Task: estimate the r2SCAN meta-GGA result for the (101) face of tetragonal Ta₅VMo₄ in P4/mmm (9.4-Å-thick slab).
Answer: average nearest-neighbor distance 2.658 angstrom, separation of the film's two opposite outermost atomic planes 8.522 angstrom and minimum nearest-neighbour distance 2.476 angstrom

Q: What does DFT (PBEsol) give for tetragonal Hf₄MnFe₃ in P4/mmm?
A: The mean density of states in a window of roughly ±0.2 eV centred on EF is 0.554 states/eV per atom, the spin polarisation near the Fermi level is -24.88 %, the modulus of rigidity (Hill average) is 85.97 GPa, the Young's modulus E in the Hill approximation is 223.2 GPa, the C11 is 347.5 GPa and the C12 is 107.6 GPa.

Q: What does vdW-DF-cx give for ScNi2Pt3 in Cmmm?
A: The mean density of states in a window of roughly ±0.4 eV centred on EF is 0.968 states/eV per atom.

Q: What does DFT-LDA give for a neutral Se vacancy (6-fold site) in MgY3Sc3Se8 in R-3m (30-atom cell)?
A: The mean density of states in a window of roughly ±0.4 eV centred on EF is 0.340 states/eV per atom.

Q: What does HSE06 hybrid DFT give for orthorhombic W₂AlGe₃ in Amm2?
A: The mean density of states in a window of roughly ±0.4 eV centred on EF is 0.276 states/eV per atom.

Task: estimate the rev-vdW-DF2 result for a neutral Ga vacancy in Ba2PtGa in R3m (28-atom cell).
Answer: mean density of states in a window of roughly ±0.4 eV centred on EF 0.847 states/eV per atom

Task: estimate the r²SCAN+rVV10+SOC result for the (100) face of barite-type barium chromate(VI) (4.5-Å-thick slab).
Answer: E_vac − E_CBM 3.59 eV

Task: estimate the AM05 result for Cd incorporated on the Au sublattice (CdAu) in tetragonal KAuC₂ in P4/mmm (1 in every 8 substituted) (remark: doubtful: it includes the strain energy of another functional's geometry).
Answer: substitution energy E_sub 1.52 eV